{"formula": "adsorbed F2 on bare Co(0001)", "case": "coverage 1.19 per nm², reacted: split into 2 × F (on Co), 1 F-F bond opened", "xc": "vdW-DF2", "remark": "the same calculation in r2SCAN+rVV10 missed its lab check", "reactive adsorption energy from the gas (negative if exothermic) [eV]": -6.52}
{"formula": "reaction RuCp(CO)* → Ru(Cp)* + CO* on Ru(10-11)", "xc": "harmonic transition-state theory on optB88-vdW//rev-vdW-DF2", "remark": "the same calculation in rev-vdW-DF2 missed its lab check on barriers", "log10 k_fwd (s⁻¹) at 200 °C": 9.3, "log10 k_fwd (s⁻¹) at 300 °C": 10.0, "log10 k_fwd (s⁻¹) at 400 °C": 10.5, "log10 of the site-normalized backward rate constant in s⁻¹ at unit coverages, 300 °C": 8.4}